First-principles data

DFT-PBEsol predicts that ordered Mg0.25Zn0.75O (I4/mmm) has a ΔEf of -1.72 eV atom⁻¹.

DFT-PBEsol predicts that ZrIn3(100) (I4/mmm) (4.2 Å film) has an electron work function of 3.99 eV.

DFT-r2SCAN gives Ni6In2Sn3Sb (Pmm2) a density of states within about 0.4 eV of the Fermi energy of 0.553 states/eV per atom, a modulus of rigidity (Hill average) of 49.74 GPa, an E_Hill of 131.4 GPa, a polycrystalline Poisson's ratio ν (Hill average) of 0.321, a longitudinal wave speed cL in a polycrystal of 4.684 km/s and a polycrystalline transverse sound velocity of 2.405 km/s.

DFT-r2SCAN gives a neutral vanadium vacancy in NiSe2V2O10 (P-1) (30-atom cell) a M_tot per cell of 3 Bohr magnetons and a largest on-site spin moment of 1.147 Bohr magnetons.

HISS gives HgZn2S3 (P21) a computed Eg (direct) of 2.295 eV.

DFT-r2SCAN predicts that a neutral Co interstitial in CoTeBr (C2/m) (36-atom cell) has a M_tot per cell of 5 Bohr magnetons and a largest on-site spin moment of 2.038 Bohr magnetons.

vdW-DF2 predicts that the (11-20) surface of LaAuO (R-3m) (10.1 Å film) has a CBM depth below vacuum of 2.88 eV.

PET-OMAD-S (machine-learned potential) predicts that La4AgAu3Si4 (Imm2) has a ΔEf of -0.82 eV atom⁻¹.

r²SCAN+rVV10 predicts that a sheet of Mn2NiO8 (P-3) (1 layer) has a net magnetization of 0.18 μB/atom.

DFT-r2SCAN predicts that Zr4C2SO (C2/m) has a lattice constant a of 5.834 Å, a unit cell dimension b of 3.364 Å, a c lattice constant of 11.68 Å, a ρ of 6.425 g/cc, a mean nearest-neighbour distance of 2.360 Å and a mean separation ⟨d⟩ between zirconium and its 3 closest neighbors of 2.297 Å.

DFT-r2SCAN gives a zinc-on-gold substitution in PdAu (C2/m) (1 in 18) a substitution energy of -1.06 eV.

DFT-r2SCAN predicts that a cadmium-on-gold substitution in BaAuSn3 (I4mm) (1 in 5) has a density of states within about 0.4 eV of the Fermi energy of 0.302 states/eV per atom.

BEEF-vdW gives a neutral zinc-on-gallium antisite defect in ZnGaNO (Pmc21) (32-atom cell, from the pure elements) (remark: doubtful: it includes the strain energy of another functional's geometry) a formation energy E_f of 2.44 eV.

DFT-PBEsol gives NiPS(010) (Pca21) (11.0 Å film) a computed band gap of 0.00 eV.

DFT-PBEsol gives a silicon-on-arsenic substitution in Zr3CAs (Cmcm) (1 in 6) a density of states within about 0.4 eV of the Fermi energy of 0.476 states/eV per atom.

PET-MAD-S 1.6 (machine-learned potential) gives a tungsten-on-zirconium substitution in ZrNbSi2As2 (P4mm) (1 in 4) a substitution energy of 2.11 eV.